Calculated properties

Task: estimate the r²SCAN result for Pt substituting for Co in TiCoNiZn [F-43m] (1 in 8).
Answer: substitution energy -1.15 eV

Task: estimate the HSE06 result for Zn substituting for Al (next to 2 P and 2 Sb) in Ga6Al2P7Sb [P1] (1 in 4) (remark: doubtful).
Answer: substitution energy 0.76 eV

Task: estimate the r²SCAN result for C_{B} in B2 Ca3 Ir1 Ni6 [C2/m] (1 in 6).
Answer: substitution energy 0.76 eV

Task: estimate the r²SCAN result for Bi_{V} in a sheet of Hf1 S2 Se2 V1 (1 in 6).
Answer: substitution energy 2.58 eV

Q: What does PBEsol give for Ge substituting for Ga in AgCd2GaTe4 [I-42m] (1 in 4)?
A: The substitution energy is 1.19 eV.

Task: estimate the optPBE-vdW result for Ti_{Zr} in Al6 Sc2 Zr1 [P6/mmm] (1 in 6).
Answer: substitution energy 0.55 eV

Task: estimate the r2SCAN+D3(BJ) result for As_{S} (site 3 of 5) in Hf3 S5 Te1 [P3m1] (1 in 20).
Answer: substitution energy 2.78 eV

Q: What does PET-OMat-S (machine-learned potential) give for Cl_{S} (site 1 of 2) in Cd1 Cu2 Ge1 S3 Te1 [Cm] (1 in 12)?
A: The substitution energy is -0.20 eV.